## Pt2Si (diplatinum silicide) (space group I4/mmm, tetragonal), unsupported 2.96-nm-thick nanosheet with (101) faces, made, 27 atomic layers, both faces Pt-terminated and cut 0.82 Å above the next Si layer, 300 K, current along [010], by projection on atomic spheres
r2SCAN results
fraction of the ballistic conductance carried by surface states (more than 75% of their weight within 5 Å of the surface): 0.0 %